Computed values

monoclinic AgInPBr (P2/m, no. 10) was studied in GGA-PBEsol, where its shortest Br–neighbor distance in the first coordination shell equals 2.752 Å and its d$_{max}$ from Br to its first coordination shell equals 3.167 Å.